Computed values

r²SCAN+rVV10 run on hydroxylated α-cristobalite SiO2(101) with 4.9 single silanols per nm², reaction O-H* + Ni(dmap)2 → O-Ni(dmap)* + Hdmap (first ligand exchange; dmap = 1-dimethylamino-2-propoxo), 1.63 nm² surface cell (remark: not checked against measurements) finished: adsorption energy before reaction (negative if bound) = -1.80 eV, reaction energy (from the separated reactants to the separated products) = -0.10 eV, reaction energy (from the separated reactants to the separated products, at the best site found) = -0.29 eV, reaction energy (from the separated reactants to the adsorbed products, before desorption) = -1.67 eV, desorption energy of the gaseous product = 1.57 eV